compound  space group  case  method  remark  result
Al5PAs3Sb  #160  Sn(As) (site 1 of 3), site fraction 1/12  r2SCAN  doubtful  net spin moment of the cell 0.111 μB; largest spin moment on one atom 0.015 μB
LiPt2S3  R-3m  -  PBEsol  -  lattice constant a 7.034 Å; lattice constant c 15.68 Å
LiAgAu2I8  #2  Ag(Au)^× (site 1 of 2), supercell of 24 atoms  PBE+D3(BJ)  -  mean outward shift of the defect site's first shell of neighbours 0.047 Å; largest shift of a host atom 0.096 Å
TaNbMo4P6  #8  S(P) (site 2 of 3), site fraction 1/12  PBEsol  -  density of states within about 0.4 eV of the Fermi level 0.443 states/eV per atom
Cu3Au-type Ni3Pt  -  -  PBE  doubtful: the average over energy may be far from the value at the Fermi level itself, and can even change the other way  density of states within about 0.4 eV of the Fermi level 1.517 states/eV per atom
SnSi5Ge2C4  #6  -  r2SCAN  -  mean distance from Ge to its 4 nearest neighbours 2.364 Å; mean distance from C to its 4 nearest neighbours 2.037 Å
ordered W0.5Mo0.5Te2  #187  Mo(W)^×, referenced to the elemental phases, 24 atoms per supercell, biaxial ε_∥ = -1.5% in (0001)  rev-vdW-DF2  -  formation energy -0.62 eV
ordered Ta0.5Nb0.5N  #187  (11-20) slab, 5.9 Å thin film  PBEsol  doubtful: it includes the strain energy of another functional's geometry  surface energy 3.39 J/m2
Mg2HgZnO4  #123  -  r2SCAN  -  lattice constant a 4.480 Å; lattice constant c 4.466 Å
AlIn2GaAsP3  #8  -  PBEsol  -  energy of mixing from AlIn2GaAs4 and AlIn2GaP4 in the P-42m structure 4.958 meV/atom
Sn2GeSiO8  P-1  -  SevenNet-l3i5+D3(BJ) (machine-learned potential)  -  volume 10.4 Å³/atom
ZrMoN2  #187  (11-20) slab, 7.3 Å thin film  revPBE  doubtful: it includes the strain energy of another functional's geometry  surface energy 1.24 J/m2